Computed values

Crystal & Space group & Method & Average electron effective mass [m_0] \\
\hline
SrSnTi2O6 & Amm2, #38 & r²SCAN & 0.90 \\